{"compound": "La2NiMnO6", "space_group": "P21/c", "method": "r²SCAN", "mean spins with what they induce (Ni) [μB]": 1.82, "mean spins with what they induce (Mn) [μB]": 3.16}
{"compound": "Na6AgBr8", "space_group": "Fm-3m", "method": "r²SCAN", "mean spins with what they induce (Ag) [μB]": 1}
{"compound": "CsMg4Mn6O15", "space_group": "Im-3m", "method": "r²SCAN", "mean spins with what they induce (Mn) [μB]": 3.49}
{"compound": "BiGa2IrO8", "space_group": "Cmmm", "method": "r²SCAN", "mean spins with what they induce (Ir) [μB]": 1.89}